DFT results

Task: estimate the GGA-PBE result for Al₃GaIn₂P₆ (#8) (remark: doubtful).
Answer: effective mass of electrons 0.35 m_e

Q: What does PET-OMAD-S (machine-learned potential) give for K10N3Br (P-6m2)?
A: The lowest zone-center optical phonon frequency (negative if imaginary) is -35.82 1/cm.

Task: estimate the r²SCAN result for AlZr (#123) (-0.8% uniaxial deformation along [001]).
Answer: DOS near E_F (about ±0.2 eV) 0.682 states/eV per atom, average v_F 5.236 10⁵ m/s, strain energy 0.324 meV/atom and longitudinal stress in uniaxial tension (+) or compression (−) -0.868 GPa

Q: What does MACE-MPA-0 (machine-learned potential) give for GeSn₄C₅ (#160) (remark: doubtful: it includes the strain energy of another functional's geometry)?
A: The heat of formation is 0.9 eV/atom.

Task: estimate the GGA-PBEsol result for Sc₂O₂Se (#139).
Answer: lattice constant a 3.584 Å, unit-cell edge length c 11.22 Å, theoretical density 4.630 g/cm³, avg. NN distance r_NN 2.267 Å, shortest center-to-vertex distance in the Sc coordination polyhedron 2.058 Å and maximum distance from Sc to its first-shell neighbors 2.058 Å

Task: estimate the GGA-PBEsol result for PtFe₂Co (#123) (remark: not the ground state).
Answer: heat of formation 0.0 eV/atom

Task: estimate the PW91 result for Ti₂ZrHfSi₄ (#47) (at 12 gigapascals).
Answer: theoretical energy band gap 0.0 eV

Task: estimate the PBE0@PBE result for CsZnAs3O6 (R3).
Answer: theoretical minimum direct energy gap 5.126 eV

Q: What does PBE0@PBE give for Al₂YLaO₆ (#44)?
A: The theoretical minimum direct energy gap is 6.803 eV.

Q: What does GGA-PBE give for GaSc₃O₆ (#146) (in the unit cell of In₃GaO₆)?
A: The avg. NN distance r_NN is 2.073 Å and the average distance from the Sc site to its 6 nearest neighbors is 2.190 Å.

Task: estimate the GGA-PBEsol result for quartz-type GeO₂.
Answer: theoretical density 4.252 g/cm³, avg. NN distance r_NN 1.752 Å, lattice constant a 4.987 Å, unit-cell edge length c 5.691 Å and average distance from the Ge site to its 4 nearest neighbors 1.755 Å
In experiments on GeO2 (P3221), the density is 4.2797 g/cm³ (α-quartz type, 299 K, X-ray density) and a = 4.984, c = 5.648 Å (α-quartz type).

Task: estimate the GGA-PBE result for TiPdGe₂ (#25) (remark: doubtful: it includes the strain energy of another functional's geometry).
Answer: heat of formation -0.4 eV/atom

Q: What does PET-MAD-S 1.6 (machine-learned potential) give for Cd3ZnSeTe3 (R3m)?
A: The single-crystal elastic constant C44 is 10.35 GPa, the VRH Poisson's ratio is 0.349, the aggregate compressional wave velocity V_P is 3.265 km s⁻¹, the polycrystalline shear wave velocity is 1.573 km s⁻¹ and the Θ_D (elastic) is 166.0 K.

Task: estimate the GGA-PBE result for GeSi₅N₈ (#82) ((001) biaxial strain, ε = -3%).
Answer: V/N 10 A^3/atom

Q: What does rev-vdW-DF2 give for Pb₄SSeTe₂ (#12) (+0.75% uniaxial deformation along [100])?
A: The V/N is 33 A^3/atom.

Q: What does GGA-PBEsol give for Ga4TeSeS2 (Ama2)?
A: The total energy with respect to the Fmm2-ordered phase is -5.876 meV/atom.